Ca$_3$BN$_3$ (No. 123), neutral N vacancy ($\mathrm{V_{N}}$) (5-fold site), 28-atom host supercell | r²SCAN | theoretical gap between filled and empty levels: 0.000 eV
BaMn$_2$P$_2$, (101) surface slab, about 11 Å thick, with antimony in place of the outermost phosphorus | PBE | density of states within about 0.2 eV of the Fermi level: 0.650 states/eV per atom | spin polarisation near the Fermi level: -27.14 % | largest spin moment on one atom: 2.965 μB
rutile tungsten dioxide | PBEsol | density of states within about 0.2 eV of the Fermi level: 0.252 states/eV per atom
SnSiC$_2$ (No. 156), (11$\bar{2}$0) surface plane, 6.7 Å thin film | PBE+D3(BJ) | electron affinity: 4.20 eV